Simulation summary

crystal  case  theory  remark  pre-reaction adsorption energy, negative for a bound state [eV]  ΔE from the separated reactants to the product [eV]
Ge(100)-(2×1):Cl with one Cl on each dimer atom  etch step Cl2(g) → Cl (held as an anion, near the surface but with no covalent bond to it) + Cl (on the site's own Ge and its neighbour Ge), with the surface's Ge-Ge parted (the first reaction of Cl2 near the Ge-Ge back bond of (*Ge)2(*GeCl)GeCl), cell area 1.28 nm²  RPBE//r²SCAN+rVV10  not checked against measurements  0.13  0.76